Calculated properties

amorphous InGaZnO4 (cooled at 3 K/ps), O atom (neighbours Zn at 1.94 Å (which has 4 O), Zn at 1.96 Å (5 O), In at 2.30 Å (5 O); 2.32 Å from the defect) at interstitial H (charge 0; as H on metal; nearest metals Zn at 1.8 Å, Zn at 1.9 Å, Ga at 2.5 Å, Zn at 2.8 Å and Ga at 3.2 Å) by HSE06 on r²SCAN geometries (remark: a learned potential made the glass; the structure isn't a minimum in HSE06; this form is never the stable one in HSE06) => s-channel spin population in the atom's projector augmented-wave sphere 0.006 electrons, on-site p spin magnetisation within the PAW radius 0.181 electrons
SiH$_{4}$* + Cl* → SiH$_{3}$* + HCl* on Rh(111) (6.0 Cl/nm² precoverage), lateral cell area: 1.01 nm² by rev-vdW-DF2 (remark: this method missed its lab check on clean surfaces' barriers; a pose with a barely broken bond is lower; an adsorbed state may be short-lived; it may split as it lands) => activation energy E$_{a}$ (reference: reactants adsorbed separately) 0.66 eV
deposition of molybdenum on Mo(110) by thermal ALD cycles of MoO$_{2}$(CH3COCHCOCH3)2/CH$_{3}$CH$_{2}$OH, doses: 10 Pa for 2 s then 100 Pa for 10 s, with 5 s purges, acac: acetylacetonate by a mean-field microkinetic model on r²SCAN+rVV10//rev-vdW-DF2 (worse than guessing on published processes) (remark: this model missed its lab check; the model has no sink for the precursor's carbon, so any that stays limits growth; no growth of Mo, with solid C favoured; that may be false, as this functional puts deposition too far uphill; not yet steady) => net Mo loading per cycle at T = 100 °C 0.00 atoms/nm²
3C-SiC (space group F$\bar{4}$3m), (Va$_\text{Si}$–Va$_\text{C}$) defect complex, 3C polytype, charge 0, spin 1, about C3v symmetry, nucleus: Si with 4 C at 1.83 to 1.91 Å, 1.83 Å from the atom with the most spin, mean of 6 alike by DFT-HSE06 (remark: the isotropic part lacks core polarization) => ²⁹Si HFC A$_{xx}$ (principal value of smallest magnitude) 9.62 MHz, intermediate-magnitude principal value of the ²⁹Si hyperfine tensor 10.8 MHz, ²⁹Si A-tensor eigenvalue of greatest magnitude 11.5 MHz
amorphous InZnO_x (In/Zn = 1/3), O atom (bonded to 2 In and 2 Zn at 1.92 to 2.18 Å) (the lower in coupling of 2 such), pristine, quenched model 1 by r²SCAN with semicore states (remark: such values missed their lab check; a learned potential made the glass; the sign means little, as η is near 1) => C_Q(¹⁷O) 0.98 MHz
the gas-phase dissociative electron attachment e⁻ + RuEt(CO)2 → RuEt(CO)⁻ + CO by r²SCAN-D4//ωB97X-D3(BJ) (remark: not checked against measurements; a ground state's spin is unsure) => thermodynamic threshold (T = 0 K) 1.21 eV
RuAl (space group Pm$\bar{3}$m), Ti substituting for Al at the (112) antiphase boundary, displacement vector 1/2[11$\bar{1}$], after lateral displacement from the ideal structure by RPBE on r²SCAN geometries (remark: not checked against measurements) => E$_{seg}$ at the site nearest the fault plane, negative for binding 0.062 eV
In(OH)$_{2}$(H$_{2}$O)–NHIn(OH)$_{2}$(H$_{2}$O) + H$_{3}$O⁺(aq) (In–N acid hydrolysis, InN cluster model), 1 M etchant, +3 explicit H2O, hydrolytic cleavage by LC-ωPBE-D3(BJ)/SMD//B3LYP-D4 (remark: this method missed its lab check; includes the metal's uptake of water; the metal may hold too few waters; forms with a further bridge, which can be much lower, were left out) => complexation free energy at 25 °C (reactant complex minus separated reactants) -69.5 kJ mol⁻¹, Gibbs energy of the transition state relative to the separated reactants (In-N breaks and 2 H transfers, 25 °C) 9.0 kJ/mol, relative Gibbs energy of the post-reaction complex (25 °C, separated reactants as zero) -66.8 kJ mol⁻¹
P adatom defect in free-standing monolayer h-BN by r²SCAN+rVV10 (remark: not checked against measurements) => binding energy of the free neutral atom to the sheet (positive if bound) 0.13 eV
Nb$_{4}$N$_{3}$ (space group I4/mmm), aluminum diffusion by exchange with a vacancy, on the Nb sublattice, in a pair with one Nb vacancy by DFT-r2SCAN (remark: not checked against measurements) => solute–vacancy binding energy (positive = attractive) 0.19 eV
wurtzite AlN (space group P63mc), Ge on N's site, charge +2, spin 3/2, about C3v symmetry, nucleus: N with 4 Al at 1.84 to 1.91 Å, 3.17 Å from the atom with the most spin, mean of 6 alike by r²SCAN on HSE06 geometries => quadrupolar coupling constant C$_{Q}$ for nitrogen-14 0.26 MHz, net spin within the atom's Voronoi cell 0.071 electrons
TiN(111) surface with 1 ML of NH at the lattice positions of the next N layer, butanethiol adsorbed, 0.93 nm² supercell, gas pressure 10 Pa by transition-state theory on rev-vdW-DF2//r²SCAN+rVV10 (remark: not checked against measurements) => log10 of the equilibrium fractional coverage of the molecular (non-dissociated) precursor state at 250 °C, ignoring its reactions -8.8
F atom transfer from adsorbed SiCl$_{2}$F to the Si-terminated C54-TiSi$_{2}$(111) surface, leaving SiCl$_{2}$* by harmonic transition-state theory on RPBE//rev-vdW-DF2 => log10 k$_{f}$(200 °C) in s⁻¹ 8.8, log10 k$_{f}$(300 °C) in s⁻¹ 9.5, log10 k$_{f}$(400 °C) in s⁻¹ 9.9, log10 of the reverse reaction rate per site in s⁻¹ at unit coverages and 300 °C 10.8
H-passivated Si(111) surface with one H bonded to each top-layer Si, band of the Si-H stretch of SiH bonded to three Si (4 modes per cell) at the reacting site before the step Si-H* + MoO2Cl2 → Si-MoO2Cl* + HCl, A$_{cell}$ = 1.2 nm² by DFT-PBEsol => mean bond distance of the stretching bonds 1.509 Å
unsupported 8-cation-layer (011) slab cleaved from ferroelectric o-Hf$_{0.5}$Zr$_{0.5}$O$_{2}$ (Pca21), polar axis c, Hf and Zr in alternate planes, with 2 × (F⁻ added on the positive face and O replaced by F on the negative face) per 37 Å² cell, faces named by its polarization as cut by r²SCAN+rVV10 (remark: not checked against measurements; the film left that phase as it relaxed, and what it became depends on the search) => effective coordination number CN_eff for cation plane 7, starting from the surface with positive polarization charge 6.7, effective coordination number CN_eff for cation plane 8, starting from the surface with positive polarization charge 5.5
gas-phase dissociative electron attachment e⁻ + Ge(OH)(hfac) → Ge(hfac) + OH⁻, hfac: hexafluoroacetylacetonato by PBE0-D3(BJ)//ωB97X-D3(BJ) (remark: not checked against measurements) => thermodynamic threshold (T = 0 K) 2.06 eV
dissociation of adsorbed Cu(cyclo[CH$_{2}$CH$_{2}$CHCHCH$_{2}$CHCHCH]) into Cu* and cyclo[CH$_{2}$CH$_{2}$CHCHCH$_{2}$CHCHCH]* on Cu(111) by optB88-vdW//rev-vdW-DF2 (remark: the same calculation in rev-vdW-DF2 missed its lab check; DFT didn't follow the whole path) => E$_{TS}$ − E$_{IS}$, with the adsorbed reactant as initial state 0.76 eV
Cu2O(100) with 5.6 bridging OH per nm² (a model of copper's native oxide), methoxo(methyl)bis(methylcyclopentadienyl)hafnium adsorbed, 1.43 nm² cell by transition-state theory on rev-vdW-DF2//r²SCAN+rVV10 (remark: not checked against measurements) => k$_{B}$ T² d ln k$_{des}$/dT for molecular desorption at 250 °C 0.83 eV, log10 of the molecular desorption rate constant in s⁻¹ at 150 °C 9.6, log10 of the molecular desorption rate constant in s⁻¹ at 250 °C 11.6, log10 of the molecular desorption rate constant in s⁻¹ at 350 °C 12.8
the gas-phase dissociative ionization e⁻ + CrO2Br → CrO2⁺ + Br + 2 e⁻ by ωB97M-V//ωB97X-D3(BJ) (remark: not checked against measurements) => thermodynamic threshold (T = 0 K) 12.63 eV
gas-phase reaction TiCl4(SMe2) → TiCl4 + Me2S by a collision-limit estimate on ωB97M-V//PBE0-D3(BJ) (remark: not checked against measurements) => common logarithm of an upper bound on the high-pressure-limit rate constant in s⁻¹ at 200 °C 12.7
α-quartz SiO$_{2}$, N$_\text{i}$ center, total magnetic moment 1 μB for q = -2 and 0 μB for q = -3, metastable configuration at q = -3 by HISS (remark: one charge is never the lowest (negative U); an unsure charge correction; such values missed their lab check) => relaxation energy in charge state -2, from the equilibrium geometry of charge state -3 2.27 eV, relaxation energy in charge state -3, from the equilibrium geometry of charge state -2 2.23 eV
reaction 13 Al(CH3CH(CH2)CH3)3(g) + 9/2 [Cu(Me-amd)]2(g) → Cu9Al4(s) + 9 Al(CH3CH(CH2)CH3)2(Me-amd)(g) + 21 CH3C(CH2)CH3(g) + 21/2 H2(g), Me-amd: N,N'-dimethylacetamidinate by ωB97M(2) with measured sublimation enthalpies and rev-vdW-DF2's formation energy of the solid (remark: the same calculation in ωB97M-V missed its lab check) => ΔH_298K for the reaction -3.72 eV
gaseous AlH(NEtMe), name: (ethylmethylamido)hydridoaluminium by binary-encounter-Bethe (BEB) theory on Hartree-Fock orbitals with an ωB97M-V threshold (remark: not checked against measurements) => total electron-impact ionization cross section at 8 eV 0.194 Å², total electron-impact ionization cross section at 10 eV 0.747 Å², total electron-impact ionization cross section at 12 eV 1.43 Å², total electron-impact ionization cross section at 15 eV 2.85 Å², total electron-impact ionization cross section at 20 eV 5.92 Å², total electron-impact ionization cross section at 30 eV 10.2 Å²
SiHI adsorbed on Ru/Si-terminated CsCl-type RuSi(110) by optB88-vdW//rev-vdW-DF2 (remark: the same calculation in rev-vdW-DF2 missed its lab check) => formation energy referenced to gas-phase SiH$_{4}$, HI and H$_{2}$ -1.76 eV
Nb$_{5}$Pt$_{3}$O (space group P6$_{3}$/mcm), after r2SCAN structural relaxation by PBEsol + Boltzmann transport with a constant mean free path (remark: not checked against measurements) => relative resistivity change in a transverse magnetic field (orbital effect, averaged over three axes, B times mean free path of 100 T nm) 4.9 %, relative resistivity change in a transverse magnetic field (orbital effect, averaged over three axes, B times mean free path of 1000 T nm) 96 %, longitudinal orbital MR (three-axis average, field × mean free path = 100 T nm) 2.3 %, longitudinal orbital MR (three-axis average, field × mean free path = 1000 T nm) 33 %
Al3Sc (space group Pm-3m), Mo migration by the vacancy mechanism, on Al's site, paired with a vacancy of Al, rich limits set by the pure elements or spontaneous vacancies, ignoring other compounds by DFT-r2SCAN (remark: this method missed its lab check; diffusion in real samples may be far faster) => activation energy of diffusion with equilibrium vacancies, Al-rich 3.42 eV, activation energy of diffusion with equilibrium vacancies, Sc-rich 2.77 eV
OH-covered wurtzite CoO(0001) (5.7 bridging OH/nm²) as a model for the native oxide on Co, reaction C5H7O2* + H2O → Hacac + OH* at a full inhibitor layer of acetylacetone (enol) (bound by Hacac + OH* → C5H7O2* + H2O; 2.8 per nm²), slab cell with a surface area of 1.40 nm² by r²SCAN+rVV10 (remark: the saddle may be that of another motion) => net Bader charge of the reacting H atom at the TS 0.60 e
reaction Ta((CH3)3CN)(N(CH3)2)3* → Ta((CH3)3CN)(CH3NCH2)(N(CH3)2)2* + H* on N-terminated ε-TaN(10-11) by RPBE//rev-vdW-DF2 => E$_{TS}$ − E$_{IS}$, with the adsorbed reactant as initial state 0.37 eV, E$_{TS}$ relative to the gas-phase reactant -0.68 eV
amorphous In-Ga-Zn oxide (In:Ga:Zn = 2:1:1), O atom (bonded to 3 In and 1 Ga; 3.57 Å from the defect) at interstitial H (charge +1; as a hydroxyl; nearest metals Ga at 2.4 Å, In at 2.7 Å, In at 2.8 Å, Ga at 2.9 Å and Zn at 3.0 Å) by DFT-r2SCAN (remark: such values missed their lab check; a learned potential made the glass) => C_Q(¹⁷O) 3.94 MHz, quadrupolar asymmetry parameter η$_{Q}$ 0.20
RuCpEt(CO)2 adsorbed on hydroxylated α-Al2O3(0001), with 15.3 bridging OH per nm², coverage 0.73 per nm², intact by r²SCAN+rVV10 => net QTAIM charge of the adsorbate 0.00 e, vacuum energy level shift on adsorption -0.20 eV
reaction Ru(tmm)(CO)* → Ru(tmm)* + CO* on Ru(10-15), tmm: trimethylenemethane by optB88-vdW//rev-vdW-DF2 (remark: the same calculation in rev-vdW-DF2 missed its lab check) => E$_{TS}$ − E$_{IS}$, with the adsorbed reactant as initial state 0.26 eV
surface-fluorinated bixbyite In$_{2}$O$_{3}$(111) (F coverage: 3.4 atoms/nm²), reaction In(HCOO)3* → In vacancy + In(HCOO)3(g) at a top In atom (originally bonded to 3 O and 3 F), A = 1.78 nm² per surface cell by rev-vdW-DF2//r²SCAN+rVV10 (remark: not checked against measurements; a state may be metastable) => energy cost of releasing the etch product from the surface into the gas phase 3.96 eV